Simulation summary

compound & symmetry & functional & calculated minimum direct gap minus fundamental gap with the LAK functional [eV] \\
\hline
tetragonal lanthanum oxytelluride & I4/mmm & LAK & 0.15 \\